Simulation summary

At the r2SCAN meta-GGA level, monoclinic Sc₂Fe₂C₃ (space group C2/m, #12) shows a V_zz(Sc) of -3.63 ×10²¹ V/m², an EFG asymmetry parameter η at the Sc site of 0.99, a magnitude of e²qQ/h at the Sc site of 19.3 MHz, a highest NQR transition frequency for Sc of 3.69 MHz, a V_zz(Fe) of 3.76 ×10²¹ V/m² and an EFG asymmetry parameter η at the Fe site of 0.77.